First-principles data

## amorphous indium gallium zinc oxide with an atomic ratio of In:Ga:Zn = 1:1:2, Ga atom (with a share of the trapped electrons; neighbours O at 1.87, 1.90 and 1.93 Å; nearest metal Zn at 2.53 Å; 1.55 Å from the defect) at an O vacancy (charge 0; the missing O was bonded to 1 Ga and 2 Zn; nearest metals Ga at 1.5 Å, Zn at 1.6 Å, Zn at 1.7 Å, Zn at 3.2 Å and Ga at 3.3 Å)
r²SCAN results
remark: not checked against measurements; a learned potential made the glass; with the core hole its sign may differ
initial-state Ga 1s binding-energy shift (relative to its element's mean in the defect-free film): 0.16 eV
initial-state Ga 1s binding-energy shift (relative to the same atom without the defect): 0.43 eV

## a-InGaZnO4 (cooling rate 270 K/ps), Ga atom (bonded to 4 O; 3.01 Å from the defect) at an O vacancy holding one H (charge +1; as H on metal; the missing O was bonded to 2 In and 1 Ga; nearest metals Ga at 1.9 Å, In at 2.1 Å, In at 2.5 Å, Ga at 3.5 Å and In at 3.5 Å)
r²SCAN results
remark: not checked against measurements; a learned potential made the glass; without the cell's charged background, about 0.2 eV higher per unit of positive charge; with the core hole its sign may differ
initial-state Ga 1s binding-energy shift (relative to its element's mean in the defect-free film): 0.08 eV
initial-state Ga 1s binding-energy shift (relative to the same atom without the defect): 0.06 eV

## Ga2O3 in the amorphous phase, Ga atom (bonded to 4 O; 3.84 Å from the defect) at an O vacancy (charge 0; the missing O was bonded to 3 Ga; nearest metals Ga at 1.5 Å, Ga at 1.7 Å, Ga at 2.0 Å, Ga at 2.8 Å and Ga at 3.1 Å)
r²SCAN results
remark: not checked against measurements; a learned potential made the glass; with the core hole its sign may differ
initial-state Ga 1s binding-energy shift (relative to its element's mean in the defect-free film): 0.05 eV
initial-state Ga 1s binding-energy shift (relative to the same atom without the defect): -0.07 eV

## gallium zinc oxide (amorphous, 5 Ga per 1 Zn), Ga atom (bonded to 4 O; 3.31 Å from the defect) at an O vacancy holding one H (charge -1; as H on metal; the missing O was bonded to 3 Ga; nearest metals Ga at 1.5 Å, Ga at 1.7 Å, Ga at 1.9 Å, Ga at 3.3 Å and Ga at 3.5 Å)
r²SCAN results
remark: not checked against measurements; a learned potential made the glass; metals trap two of the electrons, and in HSE06 such forms are almost never as stable as charge +1; without the cell's charged background, about 0.2 eV higher per unit of positive charge; with the core hole its sign may differ
initial-state Ga 1s binding-energy shift (relative to its element's mean in the defect-free film): 0.12 eV
initial-state Ga 1s binding-energy shift (relative to the same atom without the defect): -0.22 eV

## amorphous indium gallium zinc oxide with an atomic ratio of In:Ga:Zn = 1:3:2, Ga atom (bonded to 4 O; 3.75 Å from the defect) at interstitial H (charge -1; as a hydroxyl; nearest metals Zn at 2.4 Å, In at 2.7 Å, In at 2.8 Å, Ga at 2.8 Å and Ga at 3.0 Å)
r²SCAN results
remark: not checked against measurements; a learned potential made the glass; it may ionize in a larger cell; metals trap two of the electrons, and in HSE06 such forms are almost never as stable as charge +1; without the cell's charged background, about 0.2 eV higher per unit of positive charge; with the core hole its sign may differ
initial-state Ga 1s binding-energy shift (relative to its element's mean in the defect-free film): -0.43 eV
initial-state Ga 1s binding-energy shift (relative to the same atom without the defect): -0.18 eV

## indium gallium oxide (amorphous, 1 In per 5 Ga), Ga atom (bonded to 4 O; 3.86 Å from the defect) at an O vacancy holding one H (charge -1; as H on metal; the missing O was bonded to 3 Ga; nearest metals Ga at 1.6 Å, In at 1.8 Å, Ga at 2.1 Å, Ga at 3.1 Å and Ga at 3.4 Å)
r²SCAN results
remark: not checked against measurements; a learned potential made the glass; metals trap two of the electrons, and in HSE06 such forms are almost never as stable as charge +1; without the cell's charged background, about 0.2 eV higher per unit of positive charge; with the core hole its sign may differ
initial-state Ga 1s binding-energy shift (relative to its element's mean in the defect-free film): 0.35 eV
initial-state Ga 1s binding-energy shift (relative to the same atom without the defect): 0.10 eV

## amorphous indium gallium zinc oxide with an atomic ratio of In:Ga:Zn = 2:2:1, Ga atom (bonded to 4 O; 3.79 Å from the defect) at interstitial H (charge +1; as a hydroxyl; nearest metals Ga at 2.4 Å, Ga at 2.4 Å, In at 2.9 Å, In at 3.1 Å and Ga at 3.1 Å)
r²SCAN results
remark: not checked against measurements; a learned potential made the glass; without the cell's charged background, about 0.2 eV higher per unit of positive charge; with the core hole its sign may differ
initial-state Ga 1s binding-energy shift (relative to its element's mean in the defect-free film): 0.05 eV
initial-state Ga 1s binding-energy shift (relative to the same atom without the defect): -0.09 eV